Simulation summary

crystal; space group; system; theory; remark; result
SnPbMgS3; P3m1; -; evGW0@r2SCAN; -; calculated band gap 0.57 eV
GaMo3C2; P63/mmc; -; DFT-r2SCAN; -; "elastic constant C33 353.8 GPa; elastic constant C44 121.2 GPa; Poisson's ratio (Hill average) 0.296; longitudinal speed of sound in a polycrystal 6.665 km/s; transverse speed of sound in a polycrystal 3.590 km/s; elastic Debye temperature 515.9 K"
VSi4; Im-3m; -; DFT-PBEsol; without LO-TO splitting; highest zone-center phonon 555 cm-1
Nb4Ti2ZrHfGe4; Amm2; under 8 GPa pressure; DFT-r2SCAN; -; density of states within about 0.4 eV of the Fermi level 0.492 states/eV per atom
C10H14O4Pt; P-1; -; CAM-B3LYP; -; calculated band gap 6.62 eV
C12H14N4O2; P21/c; under 1.5 GPa pressure; HSE06+D3; -; calculated band gap 4.15 eV
NbAlHfN3; P3m1; -; DFT-r2SCAN; -; formation energy -1.39 eV/atom
C6H7FO3; P1; -; r2SCAN+D3(BJ); -; electron effective mass 1.97 m_e